Simulation summary

With r²SCAN+D3(BJ), we obtain for TaSn2S5Se (P3m1, trigonal) a density of 5.456 g/cm³, a mean distance to the nearest neighbour of 2.549 Å, a lattice constant a of 3.592 Å, a lattice constant c of 17.91 Å and a mean distance from the Ta site to its 6 nearest neighbours of 2.511 Å.
Calculations on LiPt4Au2Cd (Pmmm) (+2.4% biaxial strain in the (001) plane) with PET-MAD-S 1.6 (machine-learned potential) yield a volume of 16 Å³ per atom.
Calculations on Ce2TiO6 (P-3m1, trigonal) with HSE06 yield a calculated smallest direct gap of 2.577 eV.
With PBEsol, we obtain for Y2Sc2InN5 (Cm, monoclinic) a volume of 13 Å³ per atom.
Calculations on zinc-blende GaP (F-43m) (+2.4% biaxial strain in the (001) plane) with PBE+D3 yield a lowest optical phonon at the zone centre (negative if imaginary) of 347.3 cm⁻¹.
Calculations on BaSrCuO3 (Imm2) (-1.5% biaxial strain in the (001) plane) with SevenNet-l3i5 (machine-learned potential) yield a volume of 16 Å³ per atom.
Calculations on Ag5NiSn2 (Pm, monoclinic) with SevenNet-0 (machine-learned potential) (remark: without LO-TO splitting) yield a highest zone-center phonon of 153 cm⁻¹.
With PET-OMat-S (machine-learned potential), we obtain for Co2NiSi6 (P-3m1, trigonal) a formation energy of -0.4 eV per atom.
Calculations on a 2D slab of GaSbSe2Te (biaxial strain ε∥ = +3%) with HSE06@PBE (remark: doubtful) yield an ionization energy of 5.7 eV.
With PBE, we obtain for RuNbP2 (P3m1, trigonal) (pressurized to 6 GPa) a volume of 17 Å³ per atom.
Calculations on ZrTiVSi3 (Amm2, orthorhombic) with PET-OMat-S (machine-learned potential) yield a formation energy of -0.5 eV per atom.
Calculations on KTaO3 (R-3) with PBE yield a density of 5.644 g/cm³, a mean distance to the nearest neighbour of 2.095 Å, a lattice constant a of 5.494 Å, a lattice constant c of 18.10 Å and a mean distance from the K site to its 6 nearest neighbours of 2.770 Å. In the lab, KTaO3 (cubic perovskite, Pm-3m) shows a density of 7.022 g/cm³ (calculated from crystal structure).